{"formula": "clean 2×1-reconstructed Si(001) surface", "case": "band of the twist of SiH2 bonded to two Ge (one mode per cell) at the reacting site after the step SiH2(g) → SiH2* (at the two atoms of one dimer (bare Ge and bare Ge)), 2.4 nm² cell", "xc": "r2SCAN+rVV10", "remark": "the product may have lower forms", "harmonic normal-mode frequency [cm^-1]": 551, "ω_harm (D in place of H) [cm^-1]": 394}
{"formula": "α-cristobalite SiO₂(101) slab bearing 4.9 single silanols (≡Si-OH) per square nanometer of surface", "case": "band of the torsion of OH bonded to Si (2 modes per cell) at the reacting site after the step O-H* + Hf(OMe)4 → O-Hf(OMe)3* + MeOH, 1.6 nm² cell", "xc": "rev-vdW-DF2", "remark": "such values missed their lab check in r2SCAN+rVV10; the product may have lower forms", "intensity-weighted harmonic frequency ΣI_iω_i/ΣI_i [cm^-1]": 778}